Crystal  Space group  Theory  Remark  Electron effective mass [electron masses]
ordered GaP<sub>0.2</sub>As<sub>0.8</sub>  Imm2, no. 44  PBEsol  -  0.04
GaB<sub>4</sub>As<sub>2</sub>P<sub>2</sub>Sb  P1, no. 1  PBEsol  doubtful  0.30